ωB97M-V/SMD//B3LYP-D4 predicts that B–O bond cleavage in B(OH)2-OSi(OH)3 (a borosilicate glass cluster model) by H2PO4⁻ in aqueous solution (plus 3 explicit H2O, etchant conc. 1 M, proceeding associatively) (remark: this method missed its lab check) has a gas-phase electronic energy component of the Gibbs free energy of activation at 25 °C of 48.6 kJ/mol, a solvation contribution to the Gibbs free energy of activation (implicit solvent, 25 °C) of -15.1 kJ/mol, a ZPE contribution to ΔG‡ at 25 °C of 0.1 kJ/mol, a thermal enthalpy contribution to the Gibbs free energy of activation at 25 °C of -1.1 kJ/mol and an entropy term (-TΔS) of the free energy barrier at 25 °C of 4.6 kJ/mol.

ωB97M-V/SMD//B3LYP-D4 gives the aqueous cleavage of the Si-Si bond of SiH(OSiH3)(SiH3)-SiH3 (a cluster model of silicon's native oxide) by water (associative reaction in pure water with 3 more waters included explicitly) (remark: this method missed its lab check) a gas-phase electronic energy component of the Gibbs free energy of activation at 25 °C of 153.6 kJ/mol, a solvation contribution to the Gibbs free energy of activation (implicit solvent, 25 °C) of -91.1 kJ/mol, a ZPE contribution to ΔG‡ at 25 °C of -0.9 kJ/mol, a thermal enthalpy contribution to the Gibbs free energy of activation at 25 °C of -2.1 kJ/mol and an entropy term (-TΔS) of the free energy barrier at 25 °C of 46.8 kJ/mol.

ωB97M-V/SMD//B3LYP-D4 predicts that the oxidation by aqueous H2O2 of the Si–Si bond in silicon modeled as a Si(OH)3–SiH3 cluster (reactants plus 6 explicit H2O, etchant conc. 1 M, multistep oxidative route) (remark: this method missed its lab check) has a gas-phase electronic energy component of the Gibbs free energy of activation at 25 °C of -6.5 kJ/mol, a solvation contribution to the Gibbs free energy of activation (implicit solvent, 25 °C) of 36.8 kJ/mol, a ZPE contribution to ΔG‡ at 25 °C of 5.4 kJ/mol, a thermal enthalpy contribution to the Gibbs free energy of activation at 25 °C of -4.5 kJ/mol and an entropy term (-TΔS) of the free energy barrier at 25 °C of 63.3 kJ/mol.

ωB97M-V/SMD//B3LYP-D4 predicts that Ge–H bond scission by HF2⁻(aq) in the Ge(GeH3)(OH)2-H cluster model of germanium (plus 3 explicit H2O, etchant conc. 1 M, proceeding associatively) (remark: this method missed its lab check; ωB97M-V's barriers for Ge and SiGe are far above those from measured etch rates) has a gas-phase electronic energy component of the Gibbs free energy of activation at 25 °C of -13.4 kJ/mol, a solvation contribution to the Gibbs free energy of activation (implicit solvent, 25 °C) of 69.5 kJ/mol, a ZPE contribution to ΔG‡ at 25 °C of 3.3 kJ/mol, a thermal enthalpy contribution to the Gibbs free energy of activation at 25 °C of -0.1 kJ/mol and an entropy term (-TΔS) of the free energy barrier at 25 °C of 54.3 kJ/mol.

ωB97M-V/SMD//B3LYP-D4 gives the aqueous cleavage of the Si-O bond of Si(OSiH3)3-OH (a cluster model of SiO2) by HF with HCl (3 further explicit waters, etchant at 1 mol/L, its parts already together, associative path) (remark: this method missed its lab check) a gas-phase electronic energy component of the Gibbs free energy of activation at 25 °C of -57.4 kJ/mol, a solvation contribution to the Gibbs free energy of activation (implicit solvent, 25 °C) of 37.0 kJ/mol, a ZPE contribution to ΔG‡ at 25 °C of 19.2 kJ/mol, a thermal enthalpy contribution to the Gibbs free energy of activation at 25 °C of -4.4 kJ/mol and an entropy term (-TΔS) of the free energy barrier at 25 °C of 69.0 kJ/mol.

ωB97M-V/SMD//B3LYP-D4 gives the aqueous Zr(OH)3-OZr(OH)3 + HBr reaction (Zr–O cleavage, ZrO2 cluster model) (extra explicit H2O: 3, etchant: 1 mol/L, preassociated, pathway: metal binds incoming ligand first) (remark: this method missed its lab check; the metal has fewer neighbors than in many solids, so may react far more easily than its film; the metal may hold too few waters; ωB97M-V's barriers on metals are below measured ones; forms with a further bridge, which can be much lower, were left out) a gas-phase electronic energy component of the Gibbs free energy of activation at 25 °C of 83.1 kJ/mol, a solvation contribution to the Gibbs free energy of activation (implicit solvent, 25 °C) of -31.6 kJ/mol, a ZPE contribution to ΔG‡ at 25 °C of -0.7 kJ/mol, a thermal enthalpy contribution to the Gibbs free energy of activation at 25 °C of -4.1 kJ/mol and an entropy term (-TΔS) of the free energy barrier at 25 °C of 7.2 kJ/mol.

ωB97M-V/SMD//B3LYP-D4 predicts that the aqueous cleavage of the Sn-O bond of Sn(OH)3-OIn(OH)2(H2O) (a cluster model of an oxide of In, Ga, Zn or Sn, such as IGZO or ITO) by HF (3 further explicit waters, etchant at 1 mol/L, a path on which the metal first binds the new group) (remark: this method missed its lab check; the metal has fewer neighbors than in many solids, so may react far more easily than its film; the metal may hold too few waters; ωB97M-V's barriers on metals are below measured ones; forms with a further bridge, which can be much lower, were left out) has a gas-phase electronic energy component of the Gibbs free energy of activation at 25 °C of 69.4 kJ/mol, a solvation contribution to the Gibbs free energy of activation (implicit solvent, 25 °C) of -18.8 kJ/mol, a ZPE contribution to ΔG‡ at 25 °C of 0.9 kJ/mol, a thermal enthalpy contribution to the Gibbs free energy of activation at 25 °C of -1.8 kJ/mol and an entropy term (-TΔS) of the free energy barrier at 25 °C of 3.1 kJ/mol.

ωB97M-V/SMD//B3LYP-D4 gives HF-induced Ge–Cl bond rupture in Ge(OH)3-Cl in aqueous media (plus 3 explicit H2O, etchant conc. 1 M, proceeding associatively) (remark: this method missed its lab check) a gas-phase electronic energy component of the Gibbs free energy of activation at 25 °C of -7.1 kJ/mol, a solvation contribution to the Gibbs free energy of activation (implicit solvent, 25 °C) of -20.6 kJ/mol, a ZPE contribution to ΔG‡ at 25 °C of 6.6 kJ/mol, a thermal enthalpy contribution to the Gibbs free energy of activation at 25 °C of -2.8 kJ/mol and an entropy term (-TΔS) of the free energy barrier at 25 °C of 56.7 kJ/mol.

ωB97M-V/SMD//B3LYP-D4 gives the aqueous SiH(OH)2-GeH3 + HF reaction (Si–Ge cleavage, SiGe cluster model) (plus 3 explicit H2O, etchant conc. 1 M, proceeding associatively) (remark: this method missed its lab check; ωB97M-V's barriers for Ge and SiGe are far above those from measured etch rates) a gas-phase electronic energy component of the Gibbs free energy of activation at 25 °C of 55.2 kJ/mol, a solvation contribution to the Gibbs free energy of activation (implicit solvent, 25 °C) of -54.9 kJ/mol, a ZPE contribution to ΔG‡ at 25 °C of 4.5 kJ/mol, a thermal enthalpy contribution to the Gibbs free energy of activation at 25 °C of -0.5 kJ/mol and an entropy term (-TΔS) of the free energy barrier at 25 °C of 49.2 kJ/mol.

ωB97M-V/SMD//B3LYP-D4 gives Si-Si cleavage by aqueous HF/HCl in silicon modeled as the SiH2(SiH3)-SiH3 cluster (3 extra explicit H2O, [preassociated etchant] = 1 M, direct route, no adduct) (remark: this method missed its lab check) a gas-phase electronic energy component of the Gibbs free energy of activation at 25 °C of 97.9 kJ/mol, a solvation contribution to the Gibbs free energy of activation (implicit solvent, 25 °C) of -20.0 kJ/mol, a ZPE contribution to ΔG‡ at 25 °C of 4.3 kJ/mol, a thermal enthalpy contribution to the Gibbs free energy of activation at 25 °C of 1.5 kJ/mol and an entropy term (-TΔS) of the free energy barrier at 25 °C of 48.8 kJ/mol.

ωB97M-V/SMD//B3LYP-D4 gives aqueous Si–Si hydrolysis of the silicon model cluster Si(SiH3)F2–SiH3 (associative reaction in pure water with 3 more waters included explicitly) (remark: this method missed its lab check) a gas-phase electronic energy component of the Gibbs free energy of activation at 25 °C of 118.3 kJ/mol, a solvation contribution to the Gibbs free energy of activation (implicit solvent, 25 °C) of -85.1 kJ/mol, a ZPE contribution to ΔG‡ at 25 °C of 0.7 kJ/mol, a thermal enthalpy contribution to the Gibbs free energy of activation at 25 °C of -2.1 kJ/mol and an entropy term (-TΔS) of the free energy barrier at 25 °C of 47.5 kJ/mol.

ωB97M-V/SMD//B3LYP-D4 predicts that the aqueous cleavage of the Si-Br bond of Si(SiH3)3-Br (a cluster model of silicon after a halogen's etch) by H3PO4 (3 further explicit waters, etchant at 1 mol/L, associative path) (remark: this method missed its lab check; rough, as its top isn't a saddle) has a gas-phase electronic energy component of the Gibbs free energy of activation at 25 °C of 140.2 kJ/mol, a solvation contribution to the Gibbs free energy of activation (implicit solvent, 25 °C) of -148.1 kJ/mol, a ZPE contribution to ΔG‡ at 25 °C of 3.0 kJ/mol, a thermal enthalpy contribution to the Gibbs free energy of activation at 25 °C of -1.3 kJ/mol and an entropy term (-TΔS) of the free energy barrier at 25 °C of 55.8 kJ/mol.